Calculated properties

Within r2SCAN+rVV10, the etch step Cl(g) → Cl (on the site's own Ge), with none of the surface's bonds parted, though Ge-Ge is stretched to 3.0 Å (the first reaction of Cl• near the Ge-Si dimer bond of (*Ge)2(*SiCl)GeCl) on Si<sub>0.5</sub>Ge<sub>0.5</sub>(100)-(2×1) with one Cl per dimer atom (initial-state d(Ge–Cl) = 2.16 Å, d(Ge–Ge) = 2.44, 2.45 Å, d(Ge–Si) = 2.47 Å, 1.22 nm² surface cell) (remark: its electronic state is in doubt; one random arrangement of the alloy; the etchant has already bound at the start; the saddle may be that of another motion) is found to have a Ge-Cl separation at the saddle point (bond formed in the reaction) of 2.54 angstrom and a lower bound on the magnitude of the transition-state imaginary frequency of 122 cm⁻¹.